First-principles data

With DFT (PBEsol), we obtain for magnesium at a Σ = 17 (410)[001] symmetrical tilt boundary in an fcc copper bicrystal (0.79 nm² per solute atom) (remark: the same calculation in r2SCAN missed its lab check) a solute segregation energy to the lowest-energy site from a substitutional site in bulk Cu (negative if bound) of -1.03 eV.